When ordered TiRhAs₀.₂₅P₀.₇₅ (space group #215) is calculated with HSE06, the threshold energy for strong absorption (10 per micrometer) is 2.808 eV, the spectral reflectance at 589 nm is 37.86 %, the n at 589 nm is 4.199, the optical extinction coefficient at a wavelength of 589 nm is 0.009, the n at 193 nm is 1.535 and the optical extinction coefficient at a wavelength of 193 nm is 2.511. We ran HSE06 on Al8As7Sb (space group R3) and found that its threshold energy for strong absorption (10 per micrometer) is 2.170 eV, its spectral reflectance at 589 nm is 42.53 %, its n at 589 nm is 4.726, its optical extinction coefficient at a wavelength of 589 nm is 0.330, its n at 193 nm is 1.400 and its optical extinction coefficient at a wavelength of 193 nm is 2.844. We ran GW (G0W0 from r²SCAN) on ordered W₀.₇₅Mo₀.₂₅O₃ (space group #107) (uniaxial strain ε = +2.4% along [100]) and found that its threshold energy for strong absorption (10 per micrometer) is 2.222 eV, its spectral reflectance at 589 nm is 26.18 %, its n at 589 nm is 3.053, its n at 193 nm is 1.210 and its optical extinction coefficient at a wavelength of 193 nm is 1.143. When Na3Ag3As2 (space group R-3m) (on the lattice of Na3Ag3Sb2) is calculated with r²SCAN, the threshold energy for strong absorption (10 per micrometer) is 1.592 eV, the spectral reflectance at 589 nm is 40.34 %, the n at 589 nm is 3.751, the optical extinction coefficient at a wavelength of 589 nm is 1.606, the n at 193 nm is 0.958 and the optical extinction coefficient at a wavelength of 193 nm is 1.505. When Sr₂SnO₄ (strontium tin oxide) (space group #138) is calculated with BEEF-vdW, the threshold energy for strong absorption (10 per micrometer) is 3.734 eV, the spectral reflectance at 589 nm is 12.18 %, the n at 589 nm is 2.072, the optical extinction coefficient at a wavelength of 589 nm is 0.000, the n at 193 nm is 2.225 and the optical extinction coefficient at a wavelength of 193 nm is 0.875. We ran rSCAN on orthorhombic CsPbBr3 (space group Pnma) (-2.4% uniaxial strain along [010]) and found that its threshold energy for strong absorption (10 per micrometer) is 4.174 eV, its spectral reflectance at 589 nm is 12.66 %, its n at 589 nm is 2.105, its optical extinction coefficient at a wavelength of 589 nm is 0.000, its n at 193 nm is 1.246 and its optical extinction coefficient at a wavelength of 193 nm is 1.460. When YbFCl (space group #129) (3 GPa) is calculated with SCAN, the threshold energy for strong absorption (10 per micrometer) is 7.929 eV, the spectral reflectance at 589 nm is 8.651 %, the n at 589 nm is 1.833, the optical extinction coefficient at a wavelength of 589 nm is 0.000, the n at 193 nm is 2.111 and the optical extinction coefficient at a wavelength of 193 nm is 0.001. When KAlSiO₄ (space group #82) is calculated with HSE06, the threshold energy for strong absorption (10 per micrometer) is 8.437 eV, the spectral reflectance at 589 nm is 3.648 %, the n at 589 nm is 1.472, the optical extinction coefficient at a wavelength of 589 nm is 0.000, the n at 193 nm is 1.580 and the optical extinction coefficient at a wavelength of 193 nm is 0.000. Measurements on KAlSiO4 (kaliophilite) find a refractive index of 1.532 (at 589 nm). When CuAu-ordered CuInS₂ (uniaxial strain ε = +0.5% along [110]) is calculated with HSE06, the threshold energy for strong absorption (10 per micrometer) is 2.881 eV, the spectral reflectance at 589 nm is 20.02 %, the n at 589 nm is 2.607, the optical extinction coefficient at a wavelength of 589 nm is 0.168, the n at 193 nm is 2.420 and the optical extinction coefficient at a wavelength of 193 nm is 1.416. In experiments on unstrained CuInS2 (chalcopyrite, I-42d), the refractive index is 2.6. We ran MS-B86bl on CSe2 (space group Cmce) and found that its threshold energy for strong absorption (10 per micrometer) is 2.550 eV, its spectral reflectance at 589 nm is 24.52 %, its n at 589 nm is 2.962, its optical extinction coefficient at a wavelength of 589 nm is 0.000, its n at 193 nm is 1.362 and its optical extinction coefficient at a wavelength of 193 nm is 0.481. We ran B1WC on InAl3Te4 (space group P63mc) and found that its threshold energy for strong absorption (10 per micrometer) is 2.949 eV, its spectral reflectance at 589 nm is 26.38 %, its n at 589 nm is 3.112, its optical extinction coefficient at a wavelength of 589 nm is 0.011, its n at 193 nm is 1.394 and its optical extinction coefficient at a wavelength of 193 nm is 2.660. When K₂SnSeTe (space group #11) is calculated with mTASK (remark: doubtful), the threshold energy for strong absorption (10 per micrometer) is 1.972 eV and the spectral reflectance at 589 nm is 31.60 %.